Computed values

r²SCAN + Landauer transport run on manganese occupying ruthenium sites at a Σ7 (321)/[-111] symmetrical tilt boundary in RuAl with the CsCl structure, areal solute density 3.0 atoms/nm² (remark: this method missed its lab check on pure metals' clean boundaries; what a magnetic solute adds depends strongly on the functional; may not be converged) finished: spin-resolved specific resistance (spin up) = 2.21 fΩ m², spin-down resistance-area product = 3.66 fΩ m²
r²SCAN + Landauer transport run on fcc Ir Σ3(112)[1-10] symmetric tilt GB with Mn solute, taking the place of iridium atoms, 1.38 solute atoms per square nanometre (remark: this method missed its lab check on pure metals' clean boundaries; what a magnetic solute adds depends strongly on the functional; may not be converged) finished: spin-resolved specific resistance (spin up) = 1.26 fΩ m², spin-down resistance-area product = 1.33 fΩ m²